First-principles data

1. beta-Ga2O3, Ga vacancy paired with a Si dopant on a Ga site (V_Ga–Si_Ga), charge -1, spin 1/2, on the Ga site with 4 O at a mean 1.84 Å and the Ga site with 4 O at a mean 1.84 Å, about Cs symmetry, nucleus: O with 3 Ga at 1.84 to 1.95 Å, 2.47 Å from the atom with the most spin: DFT-HSE06 (remark: this charge is never the stable one) PAW-sphere p spin population of the atom 0.040 electrons
2. elementary step NiCl2(ads) + H(ads) → NiCl(ads) + HCl(ads) on the Si-terminated (111) surface of NiSi2: harmonic transition-state theory on optB88-vdW//rev-vdW-DF2 (remark: the same calculation in rev-vdW-DF2 missed its lab check on barriers) 200 °C forward rate constant per site at unit coverages, log10(k/s⁻¹) -3.2, 300 °C forward rate constant per site at unit coverages, log10(k/s⁻¹) -0.3, 400 °C forward rate constant per site at unit coverages, log10(k/s⁻¹) 1.8, log10(k_rev/s⁻¹) at 300 °C, per site at unit coverages 4.0